Calculated properties

Cu substituting for Cr in Mo3CrN4 (P-6m2) (1 in 4) was studied in PBEsol, where its unit-cell parameter a equals 2.808 Å, its unit-cell parameter c equals 11.05 Å, its average of the 6 shortest interatomic distances from the doping site equals 2.127 Å and its relative variation of the volume per atom equals 1.079 %.